We ran SevenNet-l3i5 (machine-learned potential) on orthorhombic ZrCrMo5P4 (space group Amm2, No. 38) and found that its bulk modulus K is 214 GPa. We ran PET-OMAD-S (machine-learned potential) on BeZn2SeTe2 (space group P3m1) and found that its bulk modulus K is 55 GPa.